Computed values

Q: What does HSE06 on r2SCAN geometries give for a Ga atom (bonded to 6 O; 2.92 Å from the defect) at interstitial H (charge -1; as H on metal; nearest metals Ga at 1.6 Å, Ga at 1.9 Å, Ga at 2.6 Å, Ga at 2.9 Å and Ga at 3.0 Å) in amorphous InGaO_x (In/Ga = 1/5) (remark: such values missed their lab check; a learned potential made the glass; usually not the lowest form at this charge; the sign means little, as η is near 1)?
A: The NQCC C_Q for Ga-71 is 4.4 MHz.

Task: estimate the HSE06 on r2SCAN geometries result for a Ga atom (bonded to 4 O; 2.88 Å from the defect) at interstitial H (charge -1; as H on metal; nearest metals Ga at 1.6 Å, Zn at 2.1 Å, Ga at 2.3 Å, Ga at 2.9 Å and Ga at 3.1 Å) in amorphous GaZnO_x (Ga/Zn = 2/1) (remark: such values missed their lab check; a learned potential made the glass; usually not the lowest form at this charge; includes a lasting rearrangement of the glass).
Answer: NQCC C_Q for Ga-71 18.5 MHz

Q: What does DFT (r2SCAN) give for a Ga atom (neighbours O at 1.89, 1.92, 1.93 and 2.17 Å; H at 1.59 Å; nearest metal Ga at 2.93 Å; 1.59 Å from the defect) at an O vacancy holding one H (charge -1; as H on metal; the missing O was bonded to 3 Ga; nearest metals Ga at 1.4 Å, Ga at 1.5 Å, Ga at 2.6 Å, Ga at 2.8 Å and Ga at 3.4 Å) in amorphous Ga2O3 (remark: such values missed their lab check; a learned potential made the glass; the structure isn't a minimum in HSE06; metals trap two of the electrons)?
A: The NQCC C_Q for Ga-71 is 39.2 MHz and the quadrupole asymmetry parameter η is 0.79.

Q: What does HSE06 on r2SCAN geometries give for a Ga atom (bonded to 4 O; 2.73 Å from the defect) at interstitial H (charge +1; as a hydroxyl; nearest metals Ga at 2.3 Å, Zn at 2.3 Å, Ga at 2.7 Å, Ga at 3.0 Å and Ga at 3.6 Å) in amorphous GaZnO_x (Ga/Zn = 5/1) (remark: such values missed their lab check; a learned potential made the glass)?
A: The NQCC C_Q for Ga-71 is 11.1 MHz.